Calculations on the (110) surface of CuGaSi2O6 [C2/c] with r²SCAN yield an ionization potential (IP) of 4.76 eV.

Calculations on pyrochlore Pt$_{2}$Eu$_{2}$O$_{7}$ with r²SCAN yield a mean atomic volume of 12.4 A^3/atom.

With HSE06+D3, we obtain for silicon monosulfide [P2$_{1}$/c, no. 14] a magnetization M of 0.00 μB/atom.

Calculations on HfW2B3 [Cmcm] with r²SCAN yield an E$_{form}$ of -0.58 eV per atom.

Calculations on Ni$_{5}$Zr [P6$_{3}$mc, no. 186] with r2SCAN, from the Fermi surface yield an average unscreened plasma frequency of 2.31 eV.

With HSE06, we obtain for NbCsTeO$_{6}$ [Imma, no. 74] an E$_{form}$ of -1.93 eV per atom.

With r2SCAN+U+rVV10, we obtain for In$_{2}$Co$_{15}$Ag$_{15}$Sb$_{2}$O$_{38}$ [P3, no. 143] a mass per unit volume of 7.26 g/cc and an E$_{compound}$ − E$_{competing}$ phases of 59 meV/atom.

Calculations on Os$_{3}$ReV$_{12}$ [Pm$\bar{3}$m, no. 221] with PBEsol yield a modulus of rigidity of 105 GPa and an elastic modulus of 277 GPa.

With r²SCAN, we obtain for Ti3ReNiCu3 [P4mm] a magnetization M of 0.00 μB/atom.

Calculations on NbHf$_{17}$ScBe$_{18}$Te$_{18}$ [Pmm2, no. 25] with r²SCAN yield a mean atomic volume of 21.0 A^3/atom.

With r²SCAN, we obtain for Zn$_{9}$InC$_{10}$N$_{20}$ [P1, no. 1] a computed band gap of 2.10 eV.

Calculations on Na$_\text{Ca}$ in Ti$_{2}$Ca$_{3}$O$_{7}$ [Cmc2$_{1}$, no. 36] with the study of a defect (r2SCAN, against HSE06's band edges) yield a dopant E$_{form}$ (mid-gap Fermi level) of 0.27 eV.

With r²SCAN, we obtain for Nb$_{12}$TiIn$_{2}$O$_{33}$ [Cmmm, no. 65] a computed smallest valence-to-conduction band separation at the same k-point of 2.05 eV.

With HSE06, we obtain for low-temperature lawsonite CaAl$_{2}$Si$_{2}$O$_{7}$(OH)$_{2}$·H$_{2}$O [Pna2$_{1}$, no. 33] a computed smallest valence-to-conduction band separation at the same k-point of 7.13 eV.

Calculations on Zn$_{2}$BiKSe$_{4}$ [P$\bar{3}$m1, no. 164] with HSE06 yield a computed band gap of 1.98 eV.

With r²SCAN, we obtain for CoFe$_{4}$GeAs$_{3}$ [Cm, no. 8] (remark: the magnetic order is undecided) a magnetization M of 1.32 μB/atom.